At the r2SCANh level, SrO (strontium oxide) [R3m, rhombohedral] shows a formation energy of -2.7 eV per atom. Experimentally, SrO (rock salt, Fm-3m) has a formation enthalpy of -141 kcal/mol.

According to r2SCAN+rVV10, AgZn2InSe4 [Pmn21] has a V/N of 25 A^3/atom.

At the r2SCAN+rVV10 level, Au2SbI [P21/m, monoclinic] shows a crystal density of 9.37 g/cm3, an energy above the lowest-energy combination of other phases of 67 meV/atom, a cohesive energy of 3.04 eV per atom and a total DOS at the Fermi energy of 0.22 per eV per atom.

At the r2SCAN+rVV10 level, NbP2Se7 [C2/m, monoclinic] shows a V/N of 28 A^3/atom.

According to HSE06, BaMgSe2 [Pnma, orthorhombic] has a theoretical smallest direct gap of 2.52 eV.

At the r2SCAN level, Zr3Nb2Ge3 [C2/m, monoclinic] shows a crystal density of 7.65 g/cm3, an energy above the lowest-energy combination of other phases of 92 meV/atom, a cohesive energy of 5.93 eV per atom and a total DOS at the Fermi energy of 0.48 per eV per atom.

According to r2SCAN+rVV10, harmonic, Hf3Ni3As4 [I-43d, cubic] has a lowest zone-center optical phonon frequency from r2SCAN (imaginary modes shown as negative) of 81 cm-1, a r2SCAN wavenumber of the highest optical mode at Γ excluding the non-analytical term of 308 cm-1, a lowest cell-doubling phonon frequency (r2SCAN, negative if imaginary) of 62 cm-1, a r²SCAN minimum phonon frequency (negative if imaginary, otherwise set to 0) of 0 cm-1, a maximum phonon frequency (r2SCAN) of 308 cm-1 and a first moment of the normalized r2SCAN phonon density of states of 176 cm-1.

At the r2SCAN level, thiospinel CuV2S4 shows a maximum magnetic moment on an individual atom of 1.47 μB, a magnetization of 0.29 T, a Fermi-level spin polarization magnitude of 99 % and an energetic preference for ferromagnetism over the lowest-lying alternative ordering of 13 meV per magnetic atom.

At the r2SCAN level, VPdGe [Pnma, orthorhombic] shows a net magnetization of 0.0 μB/atom.

At the r2SCAN+rVV10 level, a (10-10)-oriented surface of AsF5 (arsenic pentafluoride) [P63/mmc, hexagonal] shows an ionization potential (IP) of 10.6 eV.

At the r2SCAN level, LiAg4Fe3F14 [R-3m, rhombohedral] shows a compression modulus of 70 GPa.

At the r2SCAN+U level, CuMgFeO3 [Cm, monoclinic] shows a V/N of 11 A^3/atom.